Computed values

r2SCAN run on amorphous InGaZnO4 (cooled at 3 K/ps), Zn atom (bonded to 4 O and 1 H; to 4 O without the defect; 1.77 Å from the defect) at an O vacancy holding one H (charge +1; as H on metal; the missing O was bonded to 1 In, 1 Ga and 2 Zn; nearest metals Zn at 1.7 Å, Zn at 1.8 Å, Ga at 2.1 Å, In at 3.0 Å and Zn at 3.2 Å) (remark: not checked against measurements; a learned potential made the glass; includes a lasting rearrangement of the glass; without the cell's charged background, about 0.2 eV higher per unit of positive charge; with the core hole its sign may differ) finished: initial-state Zn 1s binding-energy shift (relative to its element's mean in the defect-free film) = 0.44 eV, initial-state Zn 1s binding-energy shift (relative to the same atom without the defect) = 0.47 eV